Calculated properties

[the study of a defect (r2SCAN, against HSE06's band edges)] Bi2O2S (bismuth oxysulphide) (No. 58), fluorine atom occupying an oxygen lattice site: formation energy of the defect with the Fermi level at mid-gap, under growth conditions that favour it = -0.33 eV
[the study of a defect (r2SCAN, against HSE06's band edges, with one trapped carrier's self-interaction removed)] Si(CN2)2 (silicon dicarbodiimide) (No. 224), fluorine interstitial: formation energy of the defect with the Fermi level at mid-gap, under growth conditions that favour it = 0.78 eV, F_i formation energy (EF at midgap, elemental F reference) = -2.78 eV
[the study of a defect (r2SCAN, against HSE06's band edges)] Bi7 O18 Ta3 (No. 1), nitrogen interstitial: formation energy of the defect with the Fermi level at mid-gap, under growth conditions that favour it = 3.93 eV, interstitial formation energy at mid-gap (elemental reference) = 2.90 eV
[the study of a defect (r2SCAN, against HSE06's band edges)] scheelite-type scandium orthovanadate (No. 88), titanium atom occupying a vanadium lattice site: formation energy of the defect with the Fermi level at mid-gap, under growth conditions that favour it = 0.79 eV
[the study of a defect (r2SCAN, against HSE06's band edges)] Ca1 P2 Si1 (No. 92), cobalt atom occupying a silicon lattice site: formation energy of the defect with the Fermi level at mid-gap, under growth conditions that favour it = 2.91 eV
[the study of a defect (r2SCAN, against HSE06's band edges)] wurtz-stannite Cu2HgSiS4, palladium atom occupying a copper lattice site: formation energy of the defect with the Fermi level at mid-gap, under growth conditions that favour it = 1.18 eV
[the study of a defect (r2SCAN+rVV10, against HSE06's band edges)] Ag2 Ge1 Hg1 Se3 Te1 (No. 8), cobalt interstitial: formation energy of the defect with the Fermi level at mid-gap, under growth conditions that favour it = 1.18 eV, interstitial formation energy at mid-gap (elemental reference) = 0.71 eV
[the study of a defect (r2SCAN, against HSE06's band edges)] Pb3O4 (P42/mbc), interstitial Ag: formation energy of the defect with the Fermi level at mid-gap, under growth conditions that favour it = 0.63 eV, interstitial formation energy at mid-gap (elemental reference) = 0.63 eV
[the study of a defect (r2SCAN, against HSE06's band edges)] ordered In0.25Al0.75As (No. 215), chromium atom occupying an aluminum lattice site: formation energy of the defect with the Fermi level at mid-gap, under growth conditions that favour it = 1.30 eV
[the study of a defect (r2SCAN, against HSE06's band edges)] Cu2P7 (C2/m), Bi on P's site: formation energy of the defect with the Fermi level at mid-gap, under growth conditions that favour it = 0.53 eV
[the study of a defect (r2SCAN, against HSE06's band edges)] N2 O1 Zr2 (No. 12), lead atom occupying a zirconium lattice site: formation energy of the defect with the Fermi level at mid-gap, under growth conditions that favour it = 3.93 eV
[the study of a defect (r2SCAN, against HSE06's band edges)] cuprite red copper oxide, boron atom occupying an oxygen lattice site: formation energy of the defect with the Fermi level at mid-gap, under growth conditions that favour it = 5.67 eV
[the study of a defect (r2SCAN, against HSE06's band edges)] Cd1 P4 Si2 Zn1 (No. 82), germanium atom occupying a phosphorus lattice site: formation energy of the defect with the Fermi level at mid-gap, under growth conditions that favour it = 1.16 eV
[the study of a defect (r2SCAN+rVV10, against HSE06's band edges, with one trapped carrier's self-interaction removed)] Ba4 In2 Se5 Te2 (No. 127), potassium atom occupying a barium lattice site: formation energy of the defect with the Fermi level at mid-gap, under growth conditions that favour it = -0.05 eV
[the study of a defect (r2SCAN+rVV10, against HSE06's band edges)] guanajuatite (dibismuth triselenide), tin atom occupying a bismuth lattice site: formation energy of the defect with the Fermi level at mid-gap, under growth conditions that favour it = 0.49 eV, formation energy of the defect on its preferred site (Fermi level at midgap, most favourable chemical potentials) = 0.49 eV
[the study of a defect (r2SCAN, against HSE06's band edges)] Ag2 Al2 S1 Se3 (No. 5), chromium atom occupying an aluminum lattice site: formation energy of the defect with the Fermi level at mid-gap, under growth conditions that favour it = 1.19 eV, formation energy of the defect on its preferred site (Fermi level at midgap, most favourable chemical potentials) = 1.19 eV